Calculated properties

Calculations on a sheet of SiS2 with PBEsol+D3(BJ) yield an electron affinity (EA) of 5.01 eV.
Calculations on a sheet of ordered GaTe0.5Se0.5 with r2SCAN+D3(BJ) (remark: doubtful) yield an electron affinity (EA) of 3.61 eV.
With rev-vdW-DF2, we obtain for a sheet of Sb2SSe2 (two layers, turned 180°, Se over Se) an electron affinity (EA) of 5.09 eV.
With r2SCAN+D3(BJ), we obtain for a sheet of Po2Bi2S (two layers, turned 180°, Po over Po) an electron affinity (EA) of 4.26 eV.
Calculations on a sheet of Sc2Se3 (two layers, parallel, Se over a deeper Se) with N12-SX yield an electron affinity (EA) of 4.55 eV.
Calculations on a sheet of LuOBr (two layers, parallel, Br over Br) with DFT (LDA) yield an electron affinity (EA) of 3.68 eV.
With rVV10, we obtain for a sheet of PbAt2 (two layers, turned 180°, At over Pb) an electron affinity (EA) of 4.18 eV.
With HSE12s, we obtain for a sheet of SrH2S2 (two layers, parallel, H over S) an electron affinity (EA) of 1.13 eV.
With DFT (LDA), we obtain for a sheet of PbZnSeTe (remark: doubtful) an electron affinity (EA) of 4.60 eV.
Calculations on a sheet of SnAt2 (two layers, parallel, At over At) with LDA+SOC yield an electron affinity (EA) of 4.20 eV.
Calculations on a sheet of GaSe with MVS yield an electron affinity (EA) of 3.24 eV.
Calculations on a sheet of ordered AgBr0.5I0.5 (two layers, turned 180°, I over Br) with DFT (LDA) (remark: doubtful) yield an electron affinity (EA) of 5.16 eV.
Calculations on a sheet of TlCaSCl with LAK (remark: doubtful) yield an electron affinity (EA) of 4.09 eV.
Calculations on a sheet of Sb2S2Te (two layers, parallel, S over S) with DFT-PBEsol yield an electron affinity (EA) of 4.76 eV.
Calculations on a sheet of CaMgSbI with HSE06+D3 yield an electron affinity (EA) of 3.48 eV.
With rev-vdW-DF2, we obtain for a sheet of ordered InSe0.5S0.5 (remark: doubtful) an electron affinity (EA) of 4.68 eV.
With DFT-HSE06, we obtain for a sheet of ordered Sn0.5Ge0.5Te (remark: doubtful) an electron affinity (EA) of 4.33 eV.
With rev-vdW-DF2, we obtain for a sheet of LaFI2 (two layers, turned 180°, I over La) an electron affinity (EA) of 3.98 eV.
Calculations on a sheet of GeP (two layers, parallel, P over Ge) with HISS yield an electron affinity (EA) of 4.37 eV.